{"compound": "tetragonal manganese aluminum (MnAl)", "space_group": "No. 123", "system": "(101) face, 6.4-Å-thick slab", "method": "DFT-HSE06", "density of states N(E) averaged over approximately EF ± 0.2 eV [states/eV per atom]": 0.341, "DOS spin polarization near EF [%]": -19.05, "largest atomic spin magnetic moment [Bohr magnetons]": 3.912}